Calculated properties

hydroxylated monoclinic HfO2(-111), with 2.3 terminal OH and 2.3 bridging OH per nm², band of the bend of OH bonded to two Hf (the highest in wavenumber of 3 such; one mode per cell) at the reacting site after the step O-H* + MoO2Cl2 → O-MoO2Cl* + HCl, 1.3 nm² cell | r²SCAN+rVV10 (remark: such values missed their lab check in r2SCAN+rVV10; the product may have lower forms) | harmonic normal-mode frequency: 1027 cm-1 | harmonic wavenumber ν̃ of the deuterated analogue (D instead of H): 746 cm-1
Si–N bond cleavage in SiH3–NHSiH3 (cluster model of H-rich nitride or polysilazane) by HF with H3O⁺ in aqueous solution, 3 more waters included explicitly, 1 mol dm⁻³ etchant with its components already associated, proceeds associatively | r²SCAN-D4/SMD//B3LYP-D4 (remark: this method missed its lab check) | Gibbs free energy of the reactant complex relative to the separated reactants at 25 °C: 21.5 kJ/mol | relative Gibbs energy of TS1 (Si-F bond forming and H transfer, 25 °C, separated reactants taken as zero): 33.0 kJ/mol | G_rel of the intermediate (adduct, 25 °C, separated reactants as reference): -21.3 kJ/mol | ΔG of TS2 vs. separated reactants (Si–N cleavage, 25 °C): -5.7 kJ/mol | ΔG(separated reactants → product complex) at 25 °C: -40.6 kJ/mol
reaction (MeCp)* → cyclo[C(CH2)CHCHCHCH]* + H* on Rh(211) | harmonic transition-state theory on r²SCAN+rVV10//rev-vdW-DF2 (remark: the same calculation in rev-vdW-DF2 missed its lab check on barriers; the slab's lower magnetic state isn't used) | log₁₀ of the forward rate constant kf (s⁻¹) at 200 °C: 10.4 | log₁₀ of the forward rate constant kf (s⁻¹) at 300 °C: 10.7 | log₁₀ of the forward rate constant kf (s⁻¹) at 400 °C: 11.0 | log10 of the site-normalized backward rate constant in s⁻¹ at unit coverages, 300 °C: 6.1
4H-carborundum, silver atom occupying a silicon lattice site, minimum-energy configuration at every charge state | DD-r²SCAN (remark: the spin is unsure; not checked against measurements) | relaxation volume for q = -1, EF at the VBM: 9.3 Å³ | relaxation volume in charge state -1 with the Fermi level at the conduction band minimum: 8.9 Å³ | dE_f/dε_∥ ((001) biaxial strain, tension positive, charge state -1, EF = E_VBM): -143 meV/% | slope of defect formation energy vs. tensile strain, uniaxial stress along [100], charge -1, Fermi level at the valence band edge: -57 meV/%
gas-phase dissociation aniline → Ph + NH2 | ωB97M-V//ωB97X-D3(BJ) (remark: not checked against measurements) | energy required to break the bond at T = 0 K: 4.48 eV
2-atom Pd cluster on CH3-terminated Si(111), with one CH3 per top-layer Si atom, lowest-energy structure found, unreacted with the surface | rev-vdW-DF2 (remark: the same calculation in r2SCAN+rVV10 missed its lab check; an atom lies within the surface; a much lower form may have been missed; rests on an intact structure that is metastable against reacting with the surface; a lower structure may have been missed; the heaped form may be barely stable, or a saddle) | energy per atom relative to the bulk metal: 2.46 eV | E_bind per atom, free-atom reference (positive = stable): 1.56 eV
CaF2 [Fm-3m], slip by 1/2[110] on (001), between atomic planes 1.36 Å apart | LDA on r²SCAN geometries (remark: not checked against measurements) | γ_usf with in-plane atomic positions held fixed and relaxation along the plane normal: 1291 mJ/m²
amorphous In-Zn oxide (In:Zn = 1:5), O atom (bonded to 4 Zn; 3.00 Å from the defect) at an O vacancy (charge +2; the missing O was bonded to 4 Zn; nearest metals Zn at 2.0 Å, Zn at 2.4 Å, Zn at 2.4 Å, Zn at 2.5 Å and Zn at 3.2 Å) | DFT (r2SCAN) (remark: not checked against measurements; a learned potential made the glass; includes a lasting rearrangement of the glass; without the cell's charged background, about 0.2 eV higher per unit of positive charge; with the core hole its sign may differ) | O 1s BE shift (initial state only) vs. mean O BE of the defect-free film: 0.53 eV | O 1s BE shift (initial state only, same atom, defective minus pristine): 0.51 eV